Computed values

- CuAgB2S2Se2 [C2], -0.8% biaxial strain in the (010) plane: DFT (r2SCAN) (remark: without LO-TO splitting) top optical phonon 641 cm-1
- ordered Cd$_{0.4}$Hg$_{0.4}$Zn$_{0.2}$S [I$\bar{4}$m2, No. 119]: MACE-MPA-0 (machine-learned potential) lowest optical phonon at the zone centre (negative if imaginary) 28.32 cm⁻¹
- Pt$_4$SiP [R$\bar{3}$m, No. 166]: hybrid DFT (HSE06) (remark: doubtful: the cell is unstable against strain in DFT) elastic constant C11 161.1 GPa, elastic constant C12 332.7 GPa, elastic constant C13 190.4 GPa, elastic constant C33 299.4 GPa, elastic constant C44 -207.2 GPa
- TaHfSc$_2$O [P4/mmm, No. 123]: DFT (PBEsol) volume 16.7 Å³/atom
- GaYSc$_2$N$_4$ [C2/m, No. 12]: PET-OMat-S (machine-learned potential) lowest optical phonon at the zone centre (negative if imaginary) -92.79 cm⁻¹
- magnesium germanium nitride (MgGeN$_2$) [P6$_3$/mmc, No. 194], in the unit cell of FeGeN$_2$: PBEsol+SOC density of states within about 0.2 eV of the Fermi level 0.622 states/eV per atom
- NaCdSb [P63/mmc]: DFT (PBEsol) computed band gap 0.00 eV
- chalcopyrite zinc tin antimonide, (001)-plane biaxial strain: +2.4%: DFT (r2SCAN) volume 32.3 Å³/atom